{"formula": "NaLiB2O4", "sg": "I-4", "case": "-2.4% uniaxial strain along [110]", "xc": "DFT-PBE", "volume [Å³ per atom]": 8.1}
{"formula": "WMo3S6Se2", "sg": "Pmm2", "xc": "vdW-DF-cx", "volume [Å³ per atom]": 18.4}
{"formula": "CaLa2SnO6", "sg": "R-3", "case": "at 3 GPa", "xc": "PBEsol+D3(BJ)", "volume [Å³ per atom]": 13.7}
{"formula": "Cd₂SbBr", "sg": "P3m1, no. 156", "case": "P = 8 GPa", "xc": "DFT (LDA)", "volume [Å³ per atom]": 23.6}